Computed values

Formula, Case, Method, Vertical rise Δz of Br at 14.8 fs [Å], Vertical rise Δz of Br at 28.3 fs [Å], Vertical rise Δz of Br at 43.3 fs [Å], Vertical rise Δz of Br at 58.3 fs [Å], Vertical rise Δz of Br at 76.3 fs [Å], Vertical rise Δz of Br at 92.8 fs [Å]
"aminated monoclinic HfO2(001), with 3.8 bridging NH2 and 3.8 bridging OH per nm², then modified (NH2 replaced by Br: 0.9 per nm²)", "recoil ejection of Br from the surface, 5.912 eV Br recoil perpendicular to and away from the surface, site 0.19 Å below the outermost atom, 1 Br–Hf surface bond, cell area 1.06 nm², 0 K, one run", r2SCAN molecular dynamics, 0.55, 1.03, 1.53, 2.00, 2.54, 3.01